{"formula": "triclinic GeS2Se2Sn", "sg": "P1", "xc": "TM", "directional harmonic mean hole mass ⟨1/m_h*⟩⁻¹ [mₑ]": 0.569}
{"formula": "orthorhombic Al2B2GaN5", "sg": "Imm2", "xc": "DFT-PBEsol", "remark": "doubtful", "directional harmonic mean hole mass ⟨1/m_h*⟩⁻¹ [mₑ]": 0.688}
{"formula": "orthorhombic As4Pd2Pt2Zr3", "sg": "Fmm2", "xc": "DFT-r2SCAN", "directional harmonic mean hole mass ⟨1/m_h*⟩⁻¹ [mₑ]": 0.347, "E_mix (ref. Zr3Pt4As4 and Zr3Pd4As4, both I-42m) [meV/atom]": 0.340}
{"formula": "triclinic GeP3SbSiZn2", "sg": "P1", "xc": "DFT-PBEsol", "directional harmonic mean hole mass ⟨1/m_h*⟩⁻¹ [mₑ]": 0.201, "Hill-averaged shear modulus G_H [GPa]": 45.33, "Young's modulus (Voigt–Reuss–Hill average) [GPa]": 113.6, "ω_max(Γ) of the simulation cell [1/cm]": 455.9, "E_mix (ref. Zn2Si2P3Sb and Zn2Ge2P3Sb, both C2) [meV/atom]": -0.044, "ν_VRH": 0.253}
{"formula": "rhombohedral TeZn", "sg": "R-3m", "case": "nanosheet, 1 ML", "xc": "DFT (LDA)", "directional harmonic mean hole mass ⟨1/m_h*⟩⁻¹ [mₑ]": 0.224}
{"formula": "rhombohedral Br6Ga2Ra", "sg": "R3", "case": "nanosheet, 1 ML", "xc": "r2SCAN+D3(BJ)+SOC", "directional harmonic mean hole mass ⟨1/m_h*⟩⁻¹ [mₑ]": 8.468}
{"formula": "tetragonal Bi2O8SbV", "sg": "I-4", "xc": "vdW-DF3-opt1", "directional harmonic mean hole mass ⟨1/m_h*⟩⁻¹ [mₑ]": 1.241}
{"formula": "monoclinic AgAuK2SSe", "sg": "Cm", "xc": "DFT-HSE06", "directional harmonic mean hole mass ⟨1/m_h*⟩⁻¹ [mₑ]": 0.541, "E_mix (ref. K2AgAuS2 and K2AgAuSe2, both P-6m2) [meV/atom]": 3.559}
{"formula": "Hf4TiSSe9", "sg": "Cm", "xc": "r2SCAN+D3(BJ)", "directional harmonic mean hole mass ⟨1/m_h*⟩⁻¹ [mₑ]": 0.256}
{"formula": "triclinic As2F12Zn", "sg": "P-1", "xc": "rVV10", "remark": "doubtful", "directional harmonic mean hole mass ⟨1/m_h*⟩⁻¹ [mₑ]": 4.926}
{"formula": "triclinic Hf3Se8Zr", "sg": "P1", "xc": "WC", "directional harmonic mean hole mass ⟨1/m_h*⟩⁻¹ [mₑ]": 0.267, "E_mix (ref. ZrSe2 and HfSe2, both Pca21) [meV/atom]": 0.269}
{"formula": "orthorhombic CaS2Se2Sr", "sg": "Pnc2", "xc": "DFT-PBEsol", "directional harmonic mean hole mass ⟨1/m_h*⟩⁻¹ [mₑ]": 0.442, "Hill-averaged shear modulus G_H [GPa]": 31.22, "Young's modulus (Voigt–Reuss–Hill average) [GPa]": 78.31, "ω_max(Γ) of the simulation cell [1/cm]": 372.1, "E_mix (ref. SrCaSe4 and SrCaS4, both P4/nbm) [meV/atom]": 16.13, "ν_VRH": 0.254}
{"formula": "monoclinic S3TeW2", "sg": "Cm", "xc": "rVV10", "directional harmonic mean hole mass ⟨1/m_h*⟩⁻¹ [mₑ]": 0.885, "Hill-averaged shear modulus G_H [GPa]": 32.57, "Young's modulus (Voigt–Reuss–Hill average) [GPa]": 81.01, "ν_VRH": 0.243}
{"formula": "monoclinic BeCd8S4Te6Zn", "sg": "Pm", "xc": "HLE17", "directional harmonic mean hole mass ⟨1/m_h*⟩⁻¹ [mₑ]": 0.396}
{"formula": "orthorhombic HfMn2O8W", "sg": "Cmmm", "xc": "HSEsol", "remark": "not the ground state", "directional harmonic mean hole mass ⟨1/m_h*⟩⁻¹ [mₑ]": 0.773, "maximum local spin moment [Bohr magnetons]": 3.517}
{"formula": "orthorhombic BiMg2N4Sb", "sg": "Pmn2_1", "xc": "mBJ", "directional harmonic mean hole mass ⟨1/m_h*⟩⁻¹ [mₑ]": 0.629}
{"formula": "trigonal GeInS3", "sg": "P-31m", "xc": "r2SCAN+D3(BJ)", "directional harmonic mean hole mass ⟨1/m_h*⟩⁻¹ [mₑ]": 1.250}
{"formula": "monoclinic Mo2SSe2Te", "sg": "Cm", "xc": "r2SCAN+D3(BJ)", "directional harmonic mean hole mass ⟨1/m_h*⟩⁻¹ [mₑ]": 1.062}
{"formula": "triclinic PtSe4Te", "sg": "P-1", "case": "nanosheet, 1 ML", "xc": "r2SCAN+D3(BJ)", "remark": "doubtful", "directional harmonic mean hole mass ⟨1/m_h*⟩⁻¹ [mₑ]": 0.931}
{"formula": "LaSeO3F", "sg": "P-1", "xc": "TM", "directional harmonic mean hole mass ⟨1/m_h*⟩⁻¹ [mₑ]": 2.263}
{"formula": "InGa3Al2N6", "sg": "C2", "xc": "DFT-r2SCAN", "remark": "doubtful", "directional harmonic mean hole mass ⟨1/m_h*⟩⁻¹ [mₑ]": 0.511}
{"formula": "monoclinic I4LiSc", "sg": "C2/m", "case": "nanosheet, N = 2 layers", "xc": "DFT (LDA)", "remark": "doubtful", "directional harmonic mean hole mass ⟨1/m_h*⟩⁻¹ [mₑ]": 0.527}
{"formula": "orthorhombic Ag3AuS2", "sg": "Ibam", "xc": "DFT-r2SCAN", "remark": "doubtful: it relaxed to a cell whose proportions differ from the given one's by over 8%", "directional harmonic mean hole mass ⟨1/m_h*⟩⁻¹ [mₑ]": 0.621}
{"formula": "monoclinic Mo2S2SeTe", "sg": "Cm", "case": "nanosheet, N = 2 layers", "xc": "rev-vdW-DF2", "directional harmonic mean hole mass ⟨1/m_h*⟩⁻¹ [mₑ]": 2.406}
{"formula": "trigonal Cl6CsInZn", "sg": "P312", "xc": "r2SCAN+SOC", "remark": "doubtful", "directional harmonic mean hole mass ⟨1/m_h*⟩⁻¹ [mₑ]": 7.156}
{"formula": "SrCaMg4As2P2", "sg": "Cmmm", "xc": "DFT-PBEsol", "remark": "doubtful: the gap is so narrow that the bands may be inverted", "directional harmonic mean hole mass ⟨1/m_h*⟩⁻¹ [mₑ]": 0.379}
{"formula": "Mg3Se2Te", "sg": "Cc", "xc": "r2SCAN+rVV10", "remark": "doubtful", "directional harmonic mean hole mass ⟨1/m_h*⟩⁻¹ [mₑ]": 0.925}
{"formula": "cubic Ba4BiHg4K4Sb3", "sg": "P-43m", "xc": "r2SCAN+D3(BJ)", "directional harmonic mean hole mass ⟨1/m_h*⟩⁻¹ [mₑ]": 0.328}
{"formula": "tetragonal Ga2GeS", "sg": "I-42d", "xc": "DFT-r2SCAN", "directional harmonic mean hole mass ⟨1/m_h*⟩⁻¹ [mₑ]": 0.261, "Hill-averaged shear modulus G_H [GPa]": 38.11, "Young's modulus (Voigt–Reuss–Hill average) [GPa]": 96.14, "stiffness matrix element C11 [GPa]": 99.47, "stiffness matrix element C12 [GPa]": 53.68, "stiffness matrix element C13 [GPa]": 48.11}
{"formula": "tetragonal Br2Cl4Cs2LaNa", "sg": "I4/mmm", "xc": "DFT-PBEsol", "remark": "doubtful", "directional harmonic mean hole mass ⟨1/m_h*⟩⁻¹ [mₑ]": 1.705}
{"formula": "monoclinic Ga4S2SeTe", "sg": "Cm", "xc": "HLE16", "directional harmonic mean hole mass ⟨1/m_h*⟩⁻¹ [mₑ]": 0.643, "median photon energy of the optical transitions [eV]": 5.285}
{"formula": "BaBiSbO4", "sg": "C2/m", "xc": "rev-vdW-DF2", "directional harmonic mean hole mass ⟨1/m_h*⟩⁻¹ [mₑ]": 1.362, "E_mix (ref. BaBi2O4 and BaSb2O4, both C2/m) [meV/atom]": -3.974}